Compound  Space group  Method  Result  experiment
K3AcPu2O9  #156  r2SCAN shifted to the HSE06 gap  refractive index n (λ → ∞) 2.09; ε_inf 4.36; refractive index n (λ = 589 nm) 2.20; Δn (long-wavelength limit) 0.010; 589 nm birefringence 0.011; E_onset (direct absorption, α = 1/μm) 2.90 eV  -
K6Cu2O5  #12  r2SCAN shifted to the HSE06 gap  refractive index n (λ → ∞) 1.75; ε_inf 3.06; refractive index n (λ = 589 nm) 1.82; Δn (long-wavelength limit) 0.276; 589 nm birefringence 0.392; νd 10  -
Ca7SCl12  #148  r2SCAN+rVV10 shifted to the HSE06 gap  refractive index n (λ → ∞) 1.68; ε_inf 2.81; refractive index n (λ = 589 nm) 1.70; Δn (long-wavelength limit) 0.008; 589 nm birefringence 0.008; νd 41  -
RbBa2US5  #71  r2SCAN+rVV10 shifted to the HSE06 gap  refractive index n (λ → ∞) 2.21; ε_inf 4.90; refractive index n (λ = 589 nm) 2.40; Δn (long-wavelength limit) 0.108; 589 nm birefringence 0.115; E_onset (direct absorption, α = 1/μm) 2.45 eV  -
C2H8N10  #14  r2SCAN+rVV10 shifted to the HSE06 gap  refractive index n (λ → ∞) 1.69; ε_inf 2.85; refractive index n (λ = 589 nm) 1.71; Δn (long-wavelength limit) 0.296; 589 nm birefringence 0.319; νd 38  -
Sr3Cu2O4Br2  #139  r2SCAN+rVV10 shifted to the HSE06 gap  refractive index n (λ → ∞) 2.14; ε_inf 4.56; refractive index n (λ = 589 nm) 2.29; Δn (long-wavelength limit) 0.371; 589 nm birefringence 0.538; E_onset (direct absorption, α = 1/μm) 3.34 eV  -
Ba3Al2O5Cl2  #199  r2SCAN shifted to the HSE06 gap  refractive index n (λ → ∞) 1.74; ε_inf 3.04; refractive index n (λ = 589 nm) 1.77; νd 50; E_onset (direct absorption, α = 1/μm) 6.28 eV; computed optical absorption onset relative to Eg 0.41 eV  -
NaH2AsO4·H2O  #19  r2SCAN shifted to the HSE06 gap  refractive index n (λ → ∞) 1.56; ε_inf 2.44; refractive index n (λ = 589 nm) 1.58; Δn (long-wavelength limit) 0.018; 589 nm birefringence 0.018; νd 61  NaH2AsO4(H2O)1 (orthorhombic): refractive index = 1.5535 (at 589 nm)
Ba4BiSbO  #107  r2SCAN shifted to the HSE06 gap+SOC  refractive index n (λ → ∞) 2.95; ε_inf 8.69; refractive index n (λ = 589 nm) 3.56; Δn (long-wavelength limit) 0.091; 589 nm birefringence 0.212; E_onset (direct absorption, α = 1/μm) 0.85 eV  -
Cs2SiCl6  #225  r2SCAN+rVV10 shifted to the HSE06 gap  refractive index n (λ → ∞) 1.72; ε_inf 2.97; refractive index n (λ = 589 nm) 1.74; νd 50; E_onset (direct absorption, α = 1/μm) 5.13 eV; computed optical absorption onset relative to Eg 0.51 eV  -
Tl3InO3  P21/m  r2SCAN+rVV10 shifted to the HSE06 gap  refractive index n (λ → ∞) 2.77; ε_inf 7.70; refractive index n (λ = 589 nm) 3.34; Δn (long-wavelength limit) 0.213; 589 nm birefringence 0.563; E_onset (direct absorption, α = 1/μm) 2.01 eV  -
Ba2CuHgO4  #123  r2SCAN shifted to the HSE06 gap  refractive index n (λ → ∞) 2.23; ε_inf 4.97; refractive index n (λ = 589 nm) 2.59; Δn (long-wavelength limit) 0.020; 589 nm birefringence 0.383; E_onset (direct absorption, α = 1/μm) 2.51 eV  -
CeFeBr6  #162  r2SCAN+U+rVV10 shifted to the HSE06 gap  refractive index n (λ → ∞) 2.10; ε_inf 4.41; refractive index n (λ = 589 nm) 2.52; Δn (long-wavelength limit) 0.231; 589 nm birefringence 0.781; E_onset (direct absorption, α = 1/μm) 2.09 eV  -
SrGeSe2  #26  r2SCAN+rVV10 shifted to the HSE06 gap  refractive index n (λ → ∞) 3.10; ε_inf 9.63; refractive index n (λ = 589 nm) 3.29; Δn (long-wavelength limit) 0.679; 589 nm birefringence 0.760; E_onset (direct absorption, α = 1/μm) 1.23 eV  -
Al2TeSCl2  #8  r2SCAN+rVV10 shifted to the HSE06 gap  refractive index n (λ → ∞) 2.03; ε_inf 4.12; refractive index n (λ = 589 nm) 2.10; Δn (long-wavelength limit) 0.131; 589 nm birefringence 0.176; νd 19  -
C22H22N4NiO4  P-1  r2SCAN+rVV10 shifted to the HSE06 gap  refractive index n (λ → ∞) 1.72; ε_inf 2.98; refractive index n (λ = 589 nm) 1.77; Δn (long-wavelength limit) 0.169; 589 nm birefringence 0.188; νd 20  -
MnBO3  #2  r2SCAN+U shifted to the HSE06 gap  refractive index n (λ → ∞) 2.57; ε_inf 6.63; refractive index n (λ = 589 nm) 1.97; Δn (long-wavelength limit) 0.322; 589 nm birefringence 1.214; E_onset (direct absorption, α = 1/μm) 1.30 eV  -
Na4TlBr5  #71  r2SCAN+rVV10 shifted to the HSE06 gap  refractive index n (λ → ∞) 1.83; ε_inf 3.36; refractive index n (λ = 589 nm) 1.89; Δn (long-wavelength limit) 0.068; 589 nm birefringence 0.088; νd 21  -
Sr2CaSnH2  #63  r2SCAN+rVV10 shifted to the HSE06 gap  refractive index n (λ → ∞) 3.34; ε_inf 11.1; refractive index n (λ = 589 nm) 2.82; Δn (long-wavelength limit) 0.302; 589 nm birefringence 1.232; E_onset (direct absorption, α = 1/μm) 0.98 eV  -
SbTeAt  #156  r2SCAN shifted to the HSE06 gap+SOC  refractive index n (λ → ∞) 4.68; ε_inf 21.9; refractive index n (λ = 589 nm) 4.23; Δn (long-wavelength limit) 0.848; 589 nm birefringence 0.759; E_onset (direct absorption, α = 1/μm) 0.41 eV  -
Cs2Se  #43  r2SCAN+rVV10 shifted to the HSE06 gap  refractive index n (λ → ∞) 1.95; ε_inf 3.81; refractive index n (λ = 589 nm) 2.06; Δn (long-wavelength limit) 0.035; 589 nm birefringence 0.035; νd 10  -
NaB(OH)4  #14  r2SCAN+rVV10 shifted to the HSE06 gap  refractive index n (λ → ∞) 1.48; ε_inf 2.19; refractive index n (λ = 589 nm) 1.49; Δn (long-wavelength limit) 0.032; 589 nm birefringence 0.033; νd 88  NaB(OH)4 (P-1): refractive index = 1.439 (at 589 nm, least principal value)
K2Ac2PaTe6  C2/m  r2SCAN+rVV10 shifted to the HSE06 gap  refractive index n (λ → ∞) 2.25; ε_inf 5.04; refractive index n (λ = 589 nm) 2.38; Δn (long-wavelength limit) 0.159; 589 nm birefringence 0.211; E_onset (direct absorption, α = 1/μm) 2.46 eV  -
Li4Ag3CaF12  Im-3  r2SCAN shifted to the HSE06 gap  refractive index n (λ → ∞) 1.67; ε_inf 2.80; refractive index n (λ = 589 nm) 1.71; νd 23; E_onset (direct absorption, α = 1/μm) 3.69 eV; computed optical absorption onset relative to Eg 0.55 eV  -
MgCo3P8O24  #5  r2SCAN+U shifted to the HSE06 gap  refractive index n (λ → ∞) 1.62; ε_inf 2.64; refractive index n (λ = 589 nm) 1.64; Δn (long-wavelength limit) 0.028; 589 nm birefringence 0.029; νd 73  -
C4H4O3N2  P-1  r2SCAN+rVV10 shifted to the HSE06 gap  refractive index n (λ → ∞) 1.81; ε_inf 3.29; refractive index n (λ = 589 nm) 1.88; Δn (long-wavelength limit) 0.616; 589 nm birefringence 0.717; νd 15  -
Cs2AgScCl6  Fm-3m  r2SCAN+rVV10 shifted to the HSE06 gap  refractive index n (λ → ∞) 1.79; ε_inf 3.21; refractive index n (λ = 589 nm) 1.83; νd 34; E_onset (direct absorption, α = 1/μm) 4.91 eV; computed optical absorption onset relative to Eg 0.02 eV  -
HgPbP14  #62  r2SCAN shifted to the HSE06 gap  refractive index n (λ → ∞) 3.13; ε_inf 9.80; refractive index n (λ = 589 nm) 3.66; Δn (long-wavelength limit) 0.265; 589 nm birefringence 0.354; E_onset (direct absorption, α = 1/μm) 2.24 eV  -
Rb2CuV2O4(PO4)2  P21/c  r2SCAN shifted to the HSE06 gap  refractive index n (λ → ∞) 1.76; ε_inf 3.10; refractive index n (λ = 589 nm) 1.79; Δn (long-wavelength limit) 0.122; 589 nm birefringence 0.135; νd 35  -
KY2MnO5  Immm  r2SCAN+U shifted to the HSE06 gap  refractive index n (λ → ∞) 1.96; ε_inf 3.83; refractive index n (λ = 589 nm) 2.01; Δn (long-wavelength limit) 0.065; 589 nm birefringence 0.074; E_onset (direct absorption, α = 1/μm) 2.61 eV  -
NaLiSc2F8  #65  r2SCAN shifted to the HSE06 gap  refractive index n (λ → ∞) 1.45; ε_inf 2.11; refractive index n (λ = 589 nm) 1.46; Δn (long-wavelength limit) 0.075; 589 nm birefringence 0.078; νd 81  -
TlTaV2O8  Pnma  r2SCAN shifted to the HSE06 gap  refractive index n (λ → ∞) 2.12; ε_inf 4.50; refractive index n (λ = 589 nm) 2.20; Δn (long-wavelength limit) 0.035; 589 nm birefringence 0.034; νd 18  -